First-principles data

[r²SCAN] BaLaZn2Si2 (P-3m1), Cd substituting for Zn, 1 in 8: cell length a = 4.300 angstrom, lattice parameter c = 9.360 angstrom, average distance from the impurity site to the 3 nearest atoms = 2.575 angstrom, lattice volume change on a per-atom basis = 1.482 %
[HSE] (11-20) ordered Hg0.4Zn0.6Se0.2Te0.8 surface (R3m), 8.7-Å-thick slab: ionization potential (IP) = 5.69 eV
[GGA-PBEsol] HfPdSn (P63mc), neutral Sn-on-Hf antisite, 36-atom cell: D(E) averaged from about 0.4 eV below to about 0.4 eV above EF = 0.338 states/eV per atom
[r²SCAN+SOC] Cu3 Pd4 Pt1 (Pmma), neutral Pd vacancy defect (Vac_Pd) (site 2 of 2), 32-atom supercell: D(E) averaged from about 0.4 eV below to about 0.4 eV above EF = 0.870 states/eV per atom
[N12-SX] Ag2 Ga1 Mg6 (P-3m1), neutral Ag vacancy defect (Vac_Ag), 36-atom supercell: D(E) averaged from about 0.4 eV below to about 0.4 eV above EF = 0.248 states/eV per atom
[MS0] C4 Hf1 Ta2 W1 (R3m), vanadium on the Hf site (site 1 of 2), 25% V doping: D(E) averaged from about 0.4 eV below to about 0.4 eV above EF = 0.327 states/eV per atom
[vdW-DF-cx] Ba1 Bi1 Mg2 Sb1 (P3m1), Te on the Sb site (Te_Sb), 1 in every 9 substituted (remark: doubtful: it includes the strain energy of another functional's geometry): substitution energy E_sub = -0.04 eV
[r²SCAN+SOC] (100) Al1 Cu1 Fe1 surface (P4/nmm), 4.4-Å-thick slab: magnetic moment per atom = 0.96 μB/atom
[HSE] NaLaSe2 (R-3m), neutral La vacancy, 52-atom cell, from the pure elements (remark: doubtful: it includes the strain energy of another functional's geometry): formation energy = 10.00 eV
[HSE] MgCd2Zn4S7 (Cm), neutral Cd vacancy (site 1 of 2), 28-atom cell, from the pure elements (remark: doubtful: it includes the strain energy of another functional's geometry): formation energy = 4.99 eV
[LDA] BSe (Fmm2): cell volume per atom = 16.0 Å^3/atom
[r²SCAN] (100) Mo1 O4 Zr1 surface (Cmmm), 10.0-Å-thick slab: D(E) averaged from about 0.2 eV below to about 0.2 eV above EF = 0.314 states/eV per atom, DOS spin polarization near EF = 99.97 %, highest spin magnetic moment among all atomic sites = 1.477 μB
[rev-vdW-DF2] Ir3 Pt1 (P4/mmm), neutral Pt vacancy defect (Vac_Pt), Ir-rich case, periodic cell with 48 atoms (remark: doubtful: it includes the strain energy of another functional's geometry): formation energy = 1.64 eV
[AM05] Au1 Ge2 Zr1 (P4/nmm), Si on the Ge site (Si_Ge) (next to 4 Ge and 4 Zr), 1 in every 16 substituted (remark: doubtful: it includes the strain energy of another functional's geometry): substitution energy E_sub = 0.03 eV
[SCAN+rVV10] Zn2SnSiP4 (I-4), As substituting for P, 1 in 16 (remark: doubtful: it includes the strain energy of another functional's geometry): substitution energy E_sub = 0.23 eV
[r²SCAN] Au2 Rh1 Sc1 (P4/mmm): cell length a = 3.953 angstrom, lattice parameter c = 4.232 angstrom
[GGA-PBEsol] Bi1 O8 Sc2 W1 (Cmmm): wavenumber of the lowest-lying optical phonon at the Brillouin zone centre (negative if imaginary) = 47.48 cm⁻¹
[MACE-MPA-0 (machine-learned potential)] Ba2 Cu3 O5 (Cmmm): wavenumber of the lowest-lying optical phonon at the Brillouin zone centre (negative if imaginary) = 55.21 cm⁻¹
[HLE17] (101) Ba5 O4 surface (I4/m), 9.3-Å-thick slab: CBM depth below vacuum = 2.38 eV
[r²SCAN+rVV10] Ti3Ta2NbGe4 (Amm2) (remark: doubtful: it includes the strain energy of another functional's geometry): energy relative to the composition-weighted average of Ti3Ta3Ge4 and Ti3Nb3Ge4 in their Amm2 forms = -6.899 meV/atom
[rMS-RPBEl] Pd3Cu (P63/mmc), (0001) surface, 8.9 Å film (remark: doubtful: it includes the strain energy of another functional's geometry): surface energy = 1.35 J m-2
[r²SCAN] Ni4 Rh3, (001) slab, approximately 12 Å thick, {100} in cubic notation, with cobalt replacing the outermost rhodium: work function Φ = 4.29 eV
[PET-OMat-S (machine-learned potential)] Ga1 V1 Zn2 (P4/mmm): bulk elastic modulus = 113 GPa
[HSE] A15 Nb3Ge (Pm-3n), Ta substituting for Ge, 1 in 8: D(E) averaged from about 0.4 eV below to about 0.4 eV above EF = 0.755 states/eV per atom